Computed values

r²SCAN gives GaIn2La6 (P-62m) a mean Bader basin volume V_Bader of La of 30.1 Å^3, a mean Bader basin volume V_Bader of In of 42.1 Å^3 and a mean Bader basin volume V_Bader of Ga of 35.4 Å^3.

r²SCAN gives Hf2Ni2P3 (C2/m) a mean Bader basin volume V_Bader of Hf of 12.8 Å^3, a mean Bader basin volume V_Bader of Ni of 11.5 Å^3 and a mean Bader basin volume V_Bader of P of 18.2 Å^3.

r²SCAN predicts that AlCo3Y2 (P63/mmc) has a mean Bader basin volume V_Bader of Y of 15.2 Å^3, a mean Bader basin volume V_Bader of Co of 18.1 Å^3 and a mean Bader basin volume V_Bader of Al of 16.0 Å^3.

r²SCAN predicts that SnZn2Cu6 (C2/m) has a mean Bader basin volume V_Bader of Cu of 12.5 Å^3, a mean Bader basin volume V_Bader of Zn of 12.4 Å^3 and a mean Bader basin volume V_Bader of Sn of 18.9 Å^3.

r2SCAN+rVV10 predicts that CsCeCuI6 (C2) has a mean Bader basin volume V_Bader of Cs of 41.1 Å^3, a mean Bader basin volume V_Bader of Ce of 20.8 Å^3, a mean Bader basin volume V_Bader of Cu of 15.8 Å^3 and a mean Bader basin volume V_Bader of I of 52.3 Å^3.

r2SCAN+rVV10 gives Ca12P5N2 (C2/m) a mean Bader basin volume V_Bader of Ca of 17.1 Å^3, a mean Bader basin volume V_Bader of P of 47.5 Å^3 and a mean Bader basin volume V_Bader of N of 22.5 Å^3.

r²SCAN gives Ga2Ru2La (I4/mmm) a mean Bader basin volume V_Bader of La of 21.2 Å^3, a mean Bader basin volume V_Bader of Ru of 20.5 Å^3 and a mean Bader basin volume V_Bader of Ga of 15.9 Å^3.

r²SCAN gives AuScSb2 (Cm) a mean Bader basin volume V_Bader of Sc of 11.7 Å^3, a mean Bader basin volume V_Bader of Au of 23.8 Å^3 and a mean Bader basin volume V_Bader of Sb of 28.3 Å^3.

r²SCAN gives GaNiDy3S7 (P63) a mean Bader basin volume V_Bader of Dy of 15.5 Å^3, a mean Bader basin volume V_Bader of Ni of 10.3 Å^3, a mean Bader basin volume V_Bader of Ga of 11.4 Å^3 and a mean Bader basin volume V_Bader of S of 24.9 Å^3.

r²SCAN gives Fe5ZrP3 (Pnma) a mean Bader basin volume V_Bader of Zr of 13.0 Å^3, a mean Bader basin volume V_Bader of Fe of 10.4 Å^3 and a mean Bader basin volume V_Bader of P of 14.9 Å^3.

r²SCAN gives RuCo2Zr3 (Cmmm) a mean Bader basin volume V_Bader of Zr of 14.0 Å^3, a mean Bader basin volume V_Bader of Co of 18.2 Å^3 and a mean Bader basin volume V_Bader of Ru of 22.5 Å^3.

r²SCAN predicts that Al9Pt3Y (R32) has a mean Bader basin volume V_Bader of Y of 15.6 Å^3, a mean Bader basin volume V_Bader of Pt of 40.0 Å^3 and a mean Bader basin volume V_Bader of Al of 10.0 Å^3.

r²SCAN gives RhScLa (P4/nmm) a mean Bader basin volume V_Bader of La of 25.8 Å^3, a mean Bader basin volume V_Bader of Sc of 12.4 Å^3 and a mean Bader basin volume V_Bader of Rh of 33.5 Å^3.

r²SCAN predicts that Fe3Mn (P63/mmc) has a mean Bader basin volume V_Bader of Mn of 11.3 Å^3 and a mean Bader basin volume V_Bader of Fe of 12.2 Å^3.

r²SCAN predicts that PuPaLi2Se4 (P2/m) has a mean Bader basin volume V_Bader of Li of 4.1 Å^3, a mean Bader basin volume V_Bader of Pa of 22.0 Å^3, a mean Bader basin volume V_Bader of Pu of 21.8 Å^3 and a mean Bader basin volume V_Bader of Se of 35.2 Å^3.

r2SCAN+U predicts that CrSrAsO6 (P312) has a mean Bader basin volume V_Bader of Sr of 17.5 Å^3, a mean Bader basin volume V_Bader of Cr of 6.3 Å^3, a mean Bader basin volume V_Bader of As of 5.9 Å^3 and a mean Bader basin volume V_Bader of O of 13.9 Å^3.